Computed values

r2SCAN meta-GGA gives interstitial Li (Liᵢ) diffusion in tantalum (Ta) (space group P4₂/mnm) a Bader charge of Li (at the transition state) of 0.76 e, a magnetic moment of Li (at the transition state) of 0 μB, a relaxation volume (at the transition state) of 11.8 Å³ and a shortest Li-Ta distance (at the transition state) of 2.16 Å.

r2SCAN meta-GGA predicts that Li_i in amorphous Mo₂C (initially placed in the largest voids and relaxed, averaged over sites) (remark: a learned potential made the glass) has a Bader charge of Li (at the easiest hop's saddle) of 0.80 e, a Bader volume of Li (at the easiest hop's saddle) of 2.6 Å³, a magnetic moment of Li (at the easiest hop's saddle) of 0 μB and a distance from Li to its nearest atom (at the easiest hop's saddle) of 1.97 Å.

r2SCAN meta-GGA predicts that Li_i in amorphous Cu₅₀Ta₅₀ (initially placed in the largest voids and relaxed, averaged over sites) (remark: a learned potential made the glass) has a Bader charge of Li (at the easiest hop's saddle) of 0.81 e, a Bader volume of Li (at the easiest hop's saddle) of 2.7 Å³, a magnetic moment of Li (at the easiest hop's saddle) of 0 μB and a distance from Li to its nearest atom (at the easiest hop's saddle) of 2.12 Å.

r2SCAN meta-GGA predicts that lithium in place of an nickel atom in amorphous Ni₅₀Zr₅₀ (mean value over the sites sampled) (remark: a learned potential made the glass) has a Bader charge of Li of 0.80 e, a Bader volume of Li of 3.1 Å³, a magnetic moment of Li of 0 μB and a distance from Li to its nearest atom of 2.47 Å.

r2SCAN meta-GGA gives As on N's site next to Li on Ga's site in wurtzite GaN (space group P63mc) (charge 0, atom: Li with 3 N at 1.91 to 1.94 Å, 1 As at 2.39 Å and 2 Ga at 2.55 Å, part of the defect) (remark: HSE06 may give another structure) a Bader charge of Li (ground state) of 0.81 e.

r2SCAN meta-GGA predicts that interstitial Li in Ta2C (space group P-3m1) has a Bader charge of Li of 0.74 e, a magnetic moment of Li of 0 μB, a relaxation volume of 9.0 Å³, a shortest Li-Ta distance of 2.29 Å and a shortest Li-C distance of 2.43 Å.

r2SCAN meta-GGA predicts that Li_i in amorphous Ta₅₀N₃₂O₁₈ (initially placed in the largest voids and relaxed, averaged over sites) (remark: a learned potential made the glass) has a Bader charge of Li (at rest) of 0.89 e, a Bader volume of Li (at rest) of 3.1 Å³, a magnetic moment of Li (at rest) of 0 μB and a distance from Li to its nearest atom (at rest) of 1.88 Å.